| Crystal | Space group | System | Functional | Average of the two in-plane principal stresses (tension taken as positive) [GPa] |
|---|---|---|---|---|
| Y₂ZrIr₃ | P4/mmm | +1% isotropic strain within the (001) plane | r2SCAN meta-GGA | 2.390 |